First-principles data

Formula & Symmetry & System & Functional & Mean atomic volume [Å^3/atom] \\
\hline
ordered In$_{1.5}$Ga$_{0.5}$NAs & Cm & +1% (010) biaxial strain & DFT (PBEsol) & 20 \\
K$_{2}$MgGeS$_{4}$ & I$\bar{4}$2m & - & DFT (PBEsol) & 23 \\